amorphous Al2O3 with 7.2 OH per nm², reaction [C2F3O2]* + Mo(CO)6 → [C2F3O2]Mo(CO)5* + CO at a full inhibitor layer of CF3COOH (bound by CF3COOH + OH* → C2O2F3* + H2O; 3.6 per nm²), 1.11 nm² cell by r2SCAN+rVV10 (remark: an unconfirmed saddle; one patch of a glass that a learned potential made; the slab has a lower form) => reacting Mo-O distance at the transition state 2.81 Å, reacting Mo-C distance at the transition state 2.97 Å
W (110), bare, reaction MoO2Cl2 → MoOCl2* + O* at a full inhibitor layer of butylphosphonic acid (bound by BuPO3H2 → PC4H10O3* + ½ H2; 5.4 per nm²), 1.48 nm² surface unit cell by r2SCAN+rVV10 (remark: other bonds change too; the inhibitors move aside, over an unknown barrier) => reacting Mo-O distance at the transition state 2.34 Å, reacting Mo-W distance at the transition state 2.92 Å, reacting O-W distance at the transition state 1.98 Å
amorphous HfO2 with 6.7 OH per nm², reaction MoCl5 → MoCl4* + Cl* at a full inhibitor layer of ethanol (bound by EtOH + OH* → C2H5O* + H2O; 5.9 per nm²), less one molecule per cell,, 1.19 nm² cell by r2SCAN+rVV10 (remark: one patch of a glass that a learned potential made) => reacting Mo-O distance at the transition state 2.84 Å, reacting Cl-Hf distance at the transition state 2.70 Å, reacting Mo-Cl distance at the transition state 3.89 Å, reacting O-Hf distance at the transition state 2.13 Å
hydroxylated m-ZrO₂(-111) with 4.5 bridging OH/nm², reaction MoCl5 → MoCl4* + Cl* at a full inhibitor layer of acetic acid (bound by AcOH + OH* → C2H3O2* + H2O; 4.5 per nm²), less one molecule per cell,, 1.33 nm² surface unit cell by r2SCAN+rVV10 (remark: an unconfirmed saddle) => reacting Mo-O distance at the transition state 2.97 Å, reacting Cl-Zr distance at the transition state 3.50 Å, reacting Mo-Cl distance at the transition state 2.38 Å